Within r²SCAN+U+rVV10, CsTl₂MnCl₅ in I4/mcm is found to have a mean energy of the filled manganese 3d states measured from the valence band edge of -2.84 eV, a n(Cl 3p) per atom summed over filled states of 5.6 and a mean energy of the filled chlorine 3p states measured from the valence band edge of -1.99 eV.
LaCd₃P₃ in P6₃/mmc was studied in r2SCAN, where its mean energy of the filled phosphorus 3p states measured from the valence band edge equals -2.55 eV.
GaGeI in Cmcm was studied in r²SCAN+rVV10, where its mean energy of the filled germanium 4p states measured from the valence band edge equals -3.46 eV, its n(I 5p) per atom summed over filled states equals 5.1 and its mean energy of the filled iodine 5p states measured from the valence band edge equals -3.65 eV.
Within r2SCAN, ZnScCrS₄ in Imma is found to have a mean energy of the filled sulfur 3p states measured from the valence band edge of -2.57 eV.